Calculated properties

Crystal  Symmetry  Theory  Result
manganese cobalt germanide (Mn3Co4Ge)  Im-3m, cubic  r2SCAN meta-GGA  bulk modulus B_0 208 GPa
lithium tetracyanoborate  P-43m, cubic  HSE06 hybrid DFT  calculated lowest direct bandgap 8.13 eV